Calculated properties

HSE predicts that WMoTe4 in P-6m2, hexagonal has a computed min. direct gap of 1.449 eV.
GGA-PBEsol predicts that rubidium iodide in Pm-3m, cubic (in the unit cell of KI) has an ε_∞ (isotropic average) of 3.564, an orientationally averaged refractive index in the long-wavelength limit of 1.888 and a n_e − n_o of 0.000. Measurements on unstrained RbI (NaCl structure, Fm-3m) find an electronic permittivity of 2.63 (square of refractive index). Measurements on unstrained RbI (cubic, Fm-3m) find a refractive index of 1.6474 (at 589 nm, 298 K).
WC predicts that strontium lanthanum gallate in I4mm, tetragonal has a directional harmonic mean hole mass ⟨1/m_h*⟩⁻¹ of 2.181 m_e.
MACE-MPA-0 (machine-learned potential) predicts that MgIn2SiO6 in I4/m, tetragonal has a frequency of the lowest Γ-point optical mode (negative values denote imaginary frequencies) of -262.7 cm-1.
GGA-PBE gives TiAgAl2 in P4/mmm, tetragonal (external pressure of 4.5 GPa) (remark: without LO-TO splitting) a highest optical phonon frequency at Γ of 344 cm-1.
GGA-PBE gives EuTl2 in P63/mmc, hexagonal (remark: doubtful) a density of electronic states g(E) within roughly 0.2 eV on either side of the Fermi level of 0.562 states/eV per atom and a spin polarization near E_F of 68.18 %.
SevenNet-0 (machine-learned potential) gives PtPdAu2 in P2/m (+1.5% uniaxial strain along [001]) an atomic volume of 16.9 Å³ per atom.
HSE predicts that Zn4SSe3 in Cm, monoclinic has a computed min. direct gap of 2.857 eV.
GGA-PBE gives CoNi3Si4 in R3, rhombohedral (under biaxial strain of +1.5% in the (0001) plane) a strain perpendicular to the (0001) plane of -1.345 %.
LDA predicts that Ga6P4SbAs in Pm, monoclinic (under biaxial strain of -2.4% in the (001) plane) has a directional harmonic mean hole mass ⟨1/m_h*⟩⁻¹ of 0.166 m_e.
PET-OMat-S+D3(BJ) (machine-learned potential) gives BiSb3Se6 in R3m (-4.5% biaxial strain in the (0001) plane) an atomic volume of 26.0 Å³ per atom.
PET-MAD-S 1.6 (machine-learned potential) gives WMoN2 in P3m1, trigonal an atomic volume of 10.1 Å³ per atom.
PET-OMat-S (machine-learned potential) predicts that In3Ga2N5 in Cm, monoclinic (remark: without LO-TO splitting) has a highest optical phonon frequency at Γ of 609 cm-1.
r²SCAN gives Hf3TiN2 in Amm2 (+2.4% uniaxial strain along [001]) a density of electronic states g(E) within roughly 0.2 eV on either side of the Fermi level of 0.410 states/eV per atom.
GGA-PBEsol gives a sheet of GaSe (+1.5% uniaxial strain along a shortest lattice vector) (remark: without LO-TO splitting) a highest optical phonon frequency at Γ of 310 cm-1.
GGA-PBEsol predicts that ScIn2GaO6 in R3 (remark: doubtful: it includes the strain energy of another functional's geometry) has a formation enthalpy of -2.20 eV per atom.
MACE-MPA-0+D3(BJ) (machine-learned potential) gives Li2AsTaO6 in R3, rhombohedral (remark: without LO-TO splitting) a highest optical phonon frequency at Γ of 752 cm-1.
r²SCAN predicts that LiMn2F5 in Cmcm, orthorhombic has a largest atomic spin magnetic moment of 4.620 μB.
r²SCAN gives InVCSn in P3m1 (at 0.5 GPa) a magnetic moment per atom of 0.44 Bohr magnetons per atom.
GGA-PBEsol predicts that dihafnium nitride in P42/mnm, tetragonal has a frequency of the lowest Γ-point optical mode (negative values denote imaginary frequencies) of 15.84 cm-1.
r²SCAN gives TiTaAl6 in P4/mmm, tetragonal (remark: doubtful: it includes the strain energy of another functional's geometry) a formation enthalpy of -0.40 eV per atom.
LDA predicts that PtPd in Pm-3m, cubic has a density of electronic states g(E) within roughly 0.2 eV on either side of the Fermi level of 1.095 states/eV per atom and an average Fermi velocity of 5.279 10⁵ m/s.
LDA gives a 2D sheet of W3S4Se2 (+1.2% in-plane biaxial strain) (remark: doubtful) an E_vac − E_VBM of 5.48 eV.
GGA-PBEsol gives TiP-type molybdenum monocarbide an atomic volume of 10.2 Å³ per atom.